Mg2GeSe4 (Pnma, #62) by r2SCAN+rVV10 -> magnetization M 0.00 μ_B/atom
K2CuInCl6 (R3, #146) by rev-vdW-DF2 -> magnetization M 0.00 μ_B/atom
Cs3SbO4 (Pmmn, #59) by r2SCAN -> magnetization M 0.00 μ_B/atom
Ba2La4Rh11 (P-3m1) by PBE -> magnetization M 0.00 μ_B/atom
LiCe3N3Te2 (R3m) by r2SCAN+rVV10 -> magnetization M 0.00 μ_B/atom
Ir6Ga2B (Fm-3m, #225) by r2SCAN -> magnetization M 0.00 μ_B/atom
ZrIrZn (Pnma, #62) by r2SCAN -> magnetization M 0.00 μ_B/atom
Li3GaN2 (Ia-3) by r2SCAN -> magnetization M 0.00 μ_B/atom
NpO3F (Cmcm) by r2SCAN+rVV10 -> magnetization M 0.00 μ_B/atom
Bi2Pd2Pt7Te6 (R3m, #160) by r2SCAN+rVV10 -> magnetization M 0.00 μ_B/atom
Pb4Sc16O19F18 (C2, #5) by HSE06+D3 -> magnetization M 0.00 μ_B/atom
Ca3Pb2Bi2O12 (P-31c, #163) by r2SCAN+rVV10 -> magnetization M 0.00 μ_B/atom
spinel cadmium indium selenide by r2SCAN+rVV10 -> magnetization M 0.00 μ_B/atom
Zn2GeS4 (I-4, #82) by r2SCAN+rVV10 -> magnetization M 0.00 μ_B/atom
TlSnI3 (Cmcm) by r2SCAN+rVV10 -> magnetization M 0.00 μ_B/atom
Rh2InTe (P4/nmm, #129) by PBE -> magnetization M 0.00 μ_B/atom
boron monoselenide (R3m, #160) by optB88-vdW -> magnetization M 0.00 μ_B/atom
Ruddlesden–Popper Sr3Ti2O7 by r2SCAN -> magnetization M 0.00 μ_B/atom
Ca3AlP3 (Cmce, #64) by r2SCAN -> magnetization M 0.00 μ_B/atom
AuOF (P21/c, #14) by r2SCAN+D4 -> magnetization M 0.00 μ_B/atom
CaSiSe3 (P-1, #2) by r2SCAN -> magnetization M 0.00 μ_B/atom
TbMgNi (Cmcm, #63) by PBEsol (remark: 4f moments left out) -> magnetization M 0.00 μ_B/atom
Mg8Os3SnH18 (Pm-3m, #221) by r2SCAN -> magnetization M 0.00 μ_B/atom
alpha-cadmium(II) chromate by r2SCAN+rVV10 -> magnetization M 0.00 μ_B/atom